DFT results

PrRhSi (space group P4/nmm); PBEsol+SOC; magnetization M: 0.75 μB/atom
ZnGeO3 (space group Amm2); r²SCAN+D3(BJ)-ATM; minimum optical phonon frequency ω_min at the Γ point (imaginary modes negative): 35.73 cm-1; direction-averaged optical dielectric constant: 3.112; directionally averaged long-wavelength refractive index: 1.764
LaTi2Ni (space group P4/mmm), lattice fixed to that of LaSc2Ni; r²SCAN+rVV10; N(E) within ~0.2 eV of EF: 1.870 states/eV per atom; mean Fermi velocity ⟨vF⟩: 1.885 10⁵ m/s
TaInS2 (space group P-6m2), -1.2% uniaxial strain along [0001]; LDA (VWN); N(E) within ~0.2 eV of EF: 0.329 states/eV per atom; mean Fermi velocity ⟨vF⟩: 4.937 10⁵ m/s